{"compound": "the aqueous conversion of [AlF2(OH)(H2O)3] (octahedral, singlet) to [AlF2(OH)(H2O)2] (trigonal bipyramidal, singlet)", "system": "balanced by liquid water", "method": "ωB97M-V/SMD//B3LYP-D4 with 12 explicit outer waters and a learned potential's vibrations", "remark": "not checked against measurements; unsure by about 10 kJ/mol", "standard Gibbs free energy change at 25 °C [kJ/mol]": 8.0}